First-principles data

Crystal	Space group	Case	Functional	Calculated bandgap [eV]
rubidium copper carbide (RbCuC2)	P4_2/mmc	-	r2SCAN meta-GGA	2.05
Cr2C (dichromium carbide)	I4/mcm	-	HSE12	0.00
Sb1 Se1 Te1	C2/m	-	r2SCAN meta-GGA	0.87
CoCuAuNi2	P4mm	1 + 1 superlattice	HSE06 hybrid DFT	0.00